| Compound | Space group | System | Method | Remark | Result |
|---|---|---|---|---|---|
| Ta2W2Mo3P7 | P3m1 | Fe substituting for W (site 1 of 2), 1 in 8 | HISS | - | density of states within about 0.4 eV of the Fermi energy 0.249 states/eV per atom; spin polarisation near the Fermi level -1.03 %; net spin magnetic moment per cell 3.13 μ_B; maximum atom-resolved spin moment 2.976 μ_B |
| Pt$_3$Al | I4/mcm, tetragonal | As-for-Al substitution, 1 in 8 | optB88-vdW | - | density of states within about 0.4 eV of the Fermi energy 0.473 states/eV per atom |
| Pd2In3 | P-3m1 | Pb substituting for In (6-fold site), 3.7% Pb | r2SCAN+SOC | - | density of states within about 0.4 eV of the Fermi energy 0.266 states/eV per atom |
| Ti$_3$Ni$_4$ | R$\bar{3}$, rhombohedral | - | r2SCAN+SOC | - | density of states within about 0.4 eV of the Fermi energy 0.781 states/eV per atom |
| TaSn2S3Se3 | P3m1 | Br substituting for Se (site 1 of 3), 16.7% Br | r2SCAN+D3(BJ) | - | density of states within about 0.4 eV of the Fermi energy 0.315 states/eV per atom |
| PtCu$_2$ | I4$_1$/amd, tetragonal | - | r2SCAN | - | density of states within about 0.4 eV of the Fermi energy 0.492 states/eV per atom |
| RhIn$_6$ | P4/mmm, tetragonal | neutral antisite In on the Rh sublattice, 28-atom cell | PBEsol | - | density of states within about 0.4 eV of the Fermi energy 0.478 states/eV per atom |
| Ca$_2$Pt$_2$In$_3$Sn | Cm, monoclinic | Zn-for-In substitution (next to 5 Ca, 3 In, 3 Pt and 1 Sn), 8.33% Zn | PBEsol | - | density of states within about 0.4 eV of the Fermi energy 0.380 states/eV per atom |
| AuCu$_5$Sn$_6$ | R$\bar{3}$, rhombohedral | - | HSE06 | - | density of states within about 0.4 eV of the Fermi energy 0.284 states/eV per atom |
| NiCu$_2$Si | I$\bar{4}$m2, tetragonal | neutral vacant Cu site (site 2 of 2), 32-atom cell | r2SCAN | - | density of states within about 0.4 eV of the Fermi energy 0.424 states/eV per atom |
| SrRhIrGe2 | I-4m2 | neutral Ge-on-Rh antisite, 25-atom cell | HSE06 | - | density of states within about 0.4 eV of the Fermi energy 0.293 states/eV per atom |
| MgHfPt$_{14}$ | P4/mmm, tetragonal | neutral vacant Pt site (site 4 of 5), 32-atom cell | HSE06 | - | density of states within about 0.4 eV of the Fermi energy 0.720 states/eV per atom |
| Ag$_3$SbTe$_4$ | C2/m, monoclinic | neutral antisite Ag on the Te sublattice (next to 4 Ag and 2 Sb), 24-atom cell | HISS | - | density of states within about 0.4 eV of the Fermi energy 0.327 states/eV per atom |
| Mg$_7$Sc | Fm$\bar{3}$m, cubic | - | LAK | - | density of states within about 0.4 eV of the Fermi energy 0.655 states/eV per atom |
| Ti$_3$VMn$_4$ | P4/mmm, tetragonal | neutral antisite Mn on the vanadium sublattice, 32-atom cell | PBEsol | doubtful: the average over energy may be far from the value at the Fermi level itself, and can even change the other way | density of states within about 0.4 eV of the Fermi energy 0.944 states/eV per atom |
| K$_2$PdNiH$_6$ | P$\bar{3}$m1, trigonal | neutral native Ni interstitial, 30-atom cell | SG4 | - | density of states within about 0.4 eV of the Fermi energy 0.129 states/eV per atom |
| LaPdHg | P31m, trigonal | Co-for-Pd substitution (next to 6 Hg and 3 La), 1 in 9 | HSE06 | - | density of states within about 0.4 eV of the Fermi energy 0.572 states/eV per atom; spin polarisation near the Fermi level -0.58 %; net spin magnetic moment per cell 1.913 μ_B; maximum atom-resolved spin moment 1.997 μ_B |
| TaTi$_3$C$_4$ | Pm$\bar{3}$m, cubic | neutral native C interstitial, 32-atom cell | PBEsol | - | density of states within about 0.4 eV of the Fermi energy 0.256 states/eV per atom |
| Sr2Mg2SiGe | P4mm | - | PBEsol | - | density of states within about 0.4 eV of the Fermi energy 0.168 states/eV per atom |
| Ta4C2SbAs | P-6m2 | Al substituting for As, 1 in 4 | PBEsol | - | density of states within about 0.4 eV of the Fermi energy 0.411 states/eV per atom |
| Nb$_2$Al | I4/mcm, tetragonal | - | r2SCAN | - | density of states within about 0.4 eV of the Fermi energy 0.671 states/eV per atom |
| V11Cr | Cmmm | - | SOGGA | - | density of states within about 0.4 eV of the Fermi energy 1.550 states/eV per atom |
| PtAgF$_6$ | P$\bar{3}$1c, trigonal | - | r2SCAN | - | density of states within about 0.4 eV of the Fermi energy 0.733 states/eV per atom |
| TiMoS$_2$Se$_2$ | P3m1, trigonal | neutral F interstitial, 24-atom cell | LDA | doubtful: the cell, or its vacuum, may be too small for this result | density of states within about 0.4 eV of the Fermi energy 0.223 states/eV per atom |